Calculated properties

Within PBEsol+SOC, tetragonal Ti$_{2}$CuPd$_{5}$ (I4/mmm, no. 139) is found to have a net moment of 0.14 μB per atom.
cubic Ag$_{3}$VTe$_{4}$ (P$\bar{4}$3m, no. 215) (+1% (110) biaxial strain) was studied in PET-OMat-S (machine-learned potential), where its energy relative to the unstrained cell equals 0.915 meV/atom and its mean in-plane stress, positive in tension equals 0.378 GPa.
rhombohedral Sn$_{2}$AsTe (R$\bar{3}$m, no. 166) was studied in MACE-MPA-0 (machine-learned potential) (remark: without LO-TO splitting), where its top optical phonon equals 127 cm⁻¹.
tetragonal ZrNb$_{2}$Mo$_{3}$ (P4/mmm, no. 123) (using the TiNb$_{2}$Mo$_{3}$ cell parameters) was studied in rev-vdW-DF2, where its density of states within about 0.2 eV of the Fermi level equals 0.916 states/eV per atom.
Within PBEsol, LiFeSeS (I212121) (remark: not the ground state; doubtful) is found to have an elastic Debye temperature of 185.5 K.
tetragonal BaLaCa$_{2}$Pt (P4/mmm, no. 123) was studied in PBEsol, where its volume equals 37.3 Å³ per atom.
rhombohedral Ag$_{6}$As$_{2}$O$_{6}$SeS (R3, no. 146) was studied in r2SCAN, where its energy of formation equals -0.39 eV per atom.
trigonal MgAu$_{3}$In$_{2}$ (P$\bar{3}$m1, no. 164) was studied in MACE-MPA-0 (machine-learned potential), where its elastic constant C44 equals 6.79 GPa, its Poisson's ratio (Hill average) equals 0.433, its longitudinal speed of sound in a polycrystal equals 2.531 km/s, its transverse speed of sound in a polycrystal equals 0.869 km/s and its elastic Debye temperature equals 108.3 K.
rhombohedral MgHgS$_{2}$ (R$\bar{3}$m, no. 166) was studied in PET-OMAD-S+D3(BJ) (machine-learned potential), where its bulk modulus equals 50 GPa.
Within HSE03, Y3Au3Ag3Al2Ga (Imm2) (+3.6% uniaxial strain along [001]) is found to have a computed band gap of 0.00 eV.
Within B1WC, tetragonal AgAlO$_{2}$ (silver aluminium oxide) (I$\bar{4}$2d, no. 122) is found to have a computed band gap of 2.07 eV. When AgAlO2 (orthorhombic β, Pna21) is measured, the band gap is 2.95 eV.
triclinic In$_{2}$IClBr$_{4}$ (P1, no. 1) was studied in rVV10, where its volume equals 32.5 Å³ per atom.
tetragonal CoNi$_{3}$ (I4/mmm, no. 139) was studied in r2SCAN, where its lowest optical phonon at the zone centre (negative if imaginary) equals 203.8 cm⁻¹.
hexagonal MnSi$_{2}$ (manganese disilicide) (P6$_{4}$22, no. 181) was studied in PET-OMat-S (machine-learned potential), where its lowest optical phonon at the zone centre (negative if imaginary) equals 59.11 cm⁻¹.
CuMoO4-III (P-1) (-4.5% biaxial strain in the (010) plane, other dimensions held) was studied in HSE12 (remark: not the ground state), where its net moment equals 0.17 μB per atom.
cubic CaScZn$_{4}$ (F$\bar{4}$3m, no. 216) (using the CaYZn$_{4}$ cell parameters) was studied in PBEsol, where its electron-phonon coupling constant λ equals 0.417 and its electrons' mean free path at 300 K equals 5.685 nm.
Within HSE06, trigonal CdSnSe (P3m1, no. 156) is found to have a volume of 26.2 Å³ per atom.
Cu2ZnGeTe4 (I-42m) was studied in r2SCAN+SOC (remark: doubtful: it includes the strain energy of another functional's geometry), where its energy of formation equals -0.22 eV per atom.
Within r2SCAN, trigonal Nb$_{3}$Ti$_{2}$Mo$_{4}$ (P$\bar{3}$m1, no. 164) (using the Nb$_{3}$W$_{2}$Mo$_{4}$ cell parameters) is found to have a computed band gap of 0.00 eV.
Within vdW-DF3-opt2, tetragonal ScZrRuAu (P4mm, no. 99) is found to have a volume of 18.1 Å³ per atom.
Within PET-OMAD-S (machine-learned potential), LaZnGa3 (I4mm) (remark: without LO-TO splitting) is found to have a top optical phonon of 237 cm⁻¹.
MgCu2SnS4 (P-42m) (on the lattice of MgCu2SnSe4) was studied in r2SCAN, where its mean distance to the nearest neighbour equals 2.474 Å and its mean distance from the S site to its 4 nearest neighbours equals 2.499 Å.
Within PET-OMat-S (machine-learned potential), InGa5P3As3 (P3m1) is found to have a volume of 23.2 Å³ per atom.
Within PBEsol, rhombohedral Cd$_{3}$Hg$_{2}$Se$_{5}$ (R3m, no. 160) (-0.5% (10$\bar{1}$0) biaxial strain) is found to have a volume of 28.3 Å³ per atom.